DFT results

LaF3(0001), reaction La* + 3 F* + 3 Ga(NMe2)3(g) → La vacancy + La(NMe2)3(g) + 3 GaF(NMe2)2(g) at a top La atom (originally bonded to 9 F), 1.33 nm² cell by rev-vdW-DF2//r2SCAN+rVV10 (remark: r2SCAN+rVV10 missed its lab check on which materials etch) => overall reaction energy, normalised to the number of atoms removed 7.70 eV
gaseous SiF3(OH)⁺, doublet, cation of: trifluoro(hydroxy)silane by ωB97X-D3(BJ) => Hirshfeld partial charge on silicon 0.84 e, Hirshfeld net atomic charge on each fluorine -0.10 e, Hirshfeld charge on the OH ligand 0.46 e, Si Hirshfeld spin population 0.03, Hirshfeld atomic spin population of each F 0.03, Hirshfeld spin population on the hydroxo ligand 0.93
substitutional N at the O site in amorphous InGaZnO4 quenched at 3 K/ps, site: O, original bonds: O–Ga 1.84 Å, O–Ga 1.86 Å, O–In 2.20 Å by DFT-r2SCAN (remark: a learned potential made the glass; not checked against measurements, and a related check on crystals missed; a single hole may be bound too weakly; one site in one model; includes a lasting rearrangement of the glass) => effective correlation energy U 0.15 eV
cubic scandia in Ia-3, magnesium at an interstitial site (Mg_i) by DD-RSH-CAM (remark: this charge state isn't settled) => closest magnesium–oxygen distance, charge state -1 1.99 Å, closest magnesium–oxygen distance, charge state -2 2.00 Å, closest magnesium–oxygen distance, charge state -3 2.00 Å, closest magnesium–oxygen distance, charge state -4 1.99 Å
indium arsenide in F-43m, shear displacement of 1/2[1-10] across the (111) slip plane, shuffle set, normal strain of −3% (negative = compressive), energies as enthalpies at that constant normal stress by DFT-r2SCAN (remark: not checked against measurements) => γus (normal relaxation only) 861 mJ/m², u_max/u_slip on the γ-line, with relaxation only perpendicular to the slip plane 0.5, ideal shear strength (atoms relaxed only normal to the slip plane) 6.78 GPa
fcc iridium (111) junction with a 11-atomic-plane N-terminated rock-salt TiN(111) liner, stack listed bottom to top, 16:13:16 surface unit cells, maximum strain 0.5%, twist between close-packed rows of successive crystals 14° then 14°, leads aligned by DFT-r2SCAN (remark: this method missed its lab check; an idealized interface; a lower structure may exist) => work of adhesion between the TiN and the upper Ir 1.85 J m⁻²
P63mc GaN containing 2.7×10²¹ cm⁻³ of Sn_Ga substitutional defects (6.25% of Ga sites), periodically repeated neutral dopants, lattice constants fixed at the undoped r2SCAN values, no SOC by HSE06 on r2SCAN geometries (remark: this method missed its lab check) => c-axis optical effective mass of the undoped host at the same electron density in the rigid-band approximation 0.567 m_e, optical effective mass perpendicular to the c axis (undoped host, rigid bands, same electron concentration) 0.639 m_e
Sc-site Si at the coincidence interface of Al3Sc(111) on O-terminated α-quartz SiO2(0001), Sc replaced by a solute atom 2.7 Å from the interface, coverage one solute per 0.87 nm², 3 and 4 surface cells matched, relative rotation 30°, SiO2 strained 1.7% and 1.7% by DFT-r2SCAN (remark: not checked against measurements; an idealized interface, with no sites tried inside the SiO2; the partner has distorted; a lower structure may exist) => solute binding energy relative to a substitutional site in bulk Al3Sc, negative if bound -0.66 eV
H-covered 2×2 InP(001) surface, neutral C atom on P's site, 1 H/dimer, cell area 1.39 nm² by RPBE//r2SCAN+rVV10 (remark: r2SCAN+rVV10 missed its lab check; a carrier lies partly on the slab's underside) => segregation energy from the ninth atomic layer to the top atomic layer (a covered site) (negative if favourable) -0.78 eV, segregation energy from the ninth atomic layer to the top atomic layer (a threefold site next to one anion) (negative if favourable) -0.12 eV, segregation energy from the ninth atomic layer to the third atomic layer (negative if favourable) -0.38 eV, segregation energy from the ninth atomic layer to the fifth atomic layer (negative if favourable) -0.13 eV, segregation energy from the ninth atomic layer to the seventh atomic layer (negative if favourable) -0.09 eV
scission of AlH2(CH3)* into AlH(CH3)* and H* on γ-TiAl(110) terminated by Al by harmonic transition-state theory on rev-vdW-DF2 (remark: this method missed its lab check on barriers) => decadic logarithm of the forward rate coefficient in s⁻¹ at 200 °C 12.3, decadic logarithm of the forward rate coefficient in s⁻¹ at 300 °C 12.3, decadic logarithm of the forward rate coefficient in s⁻¹ at 400 °C 12.3, lg(k_rev/s⁻¹) at 300 °C, site-normalised, unit coverages 8.9, log10 of the reaction probability per incident gas molecule at 300 °C 0.0
lanthanum-doped Al0.75Sc0.25N, rocksalt phase, doping level 4.17% of cation sites, fully relaxed, single Al34Sc12La2N48 SQS by r2SCAN+rVV10 (remark: not checked against measurements) => a 4.248 Å
amorphous indium gallium zinc oxide with an atomic ratio of In:Ga:Zn = 2:2:1, In atom (bonded to 5 O; 2.91 Å from the defect) at interstitial H (charge -1; as a hydroxyl; nearest metals In at 2.6 Å, Ga at 2.7 Å, In at 2.8 Å, In at 2.9 Å and In at 2.9 Å) by HSE06 on r2SCAN geometries (remark: such values missed their lab check, which had only other elements; a learned potential made the glass; the structure isn't a minimum in HSE06; metals trap two of the electrons, and in HSE06 such forms are almost never as stable as charge +1; includes a lasting rearrangement of the glass; the sign means little, as η is near 1) => ¹¹⁵In nuclear quadrupole coupling constant (C_Q) 209 MHz
SiO2-covered Si(001) (model #3), Si atom (bonded to 3 O at 1.62 to 1.63 Å and 1 Si at 2.33 Å; 0.5 Å into the Si from the interface) in a stack by DFT-HSE06 (remark: one small model of the interface) => ground-state Si partial charge from intrinsic atomic orbitals 1.45 e
Ba-substituted perovskite SrTiO3 (1 Ba on Sr sites per 4 formula units), (001) film at 0% biaxial strain, space group Pm, pseudocubic axes a ≤ b, single domain at 0 K and fixed strain by r2SCAN+rVV10 with PBEsol's Born charges and ε∞ (remark: this method missed its lab check; functionals disagree over twofold along one direction; for one orientation of the dopants; the cell is polar, so this may be a frozen ferroelectric's response; omits the quantum motion that keeps real SrTiO3 non-polar) => ⟨εs⟩ 215, static k value in the film thickness direction 249, static relative permittivity along the a axis 199, static κ along the b axis 199, static k value in the c direction 249
tetragonal zirconium dioxide, strontium substituting for zirconium (SrZr), using elemental reference phases for the atomic chemical potentials by DFT-HSE06 (remark: a hybrid suits this metal reservoir poorly; not checked against measurements) => formation energy (EF = Eg/2) 4.17 eV, most stable charge state with the Fermi level at midgap -2 e, formation energy (charge 0, Fermi level at VBM) 6.71 eV, formation energy (charge -2, Fermi level at VBM) 9.91 eV
bare tungsten(110), tetrakis(dimethylamido)zirconium adsorbed on a full inhibitor layer of butanethiol (bound by BuSH → C4H9* + S* + ½ H2; 2.7 per nm²), 1.48 nm² supercell, gas pressure 10 Pa by transition-state theory on rev-vdW-DF2//r2SCAN+rVV10 (remark: not checked against measurements; with estimated vibrations) => common logarithm of the fraction of sites occupied by the intact molecule at equilibrium at 250 °C, disregarding reactions -11.0